Simulation summary

With ωB97M-V/SMD//B3LYP-D4 with no outer waters, we obtain for aqueous [Y(NH2O)(H2O)6]²⁺ (distorted dodecahedral, singlet, ligand bound by 1 O on N and 1 amine N; ligand, in any protonation state: hydroxylamine) a Wiberg bond order from Y to the ligand's O on N of 0.58, a Wiberg bond order of the Y–N(amine) bond of 0.35, a WBI_min(Y–OH2) of 0.28 and a maximum yttrium–water bond order (Wiberg) of 0.32.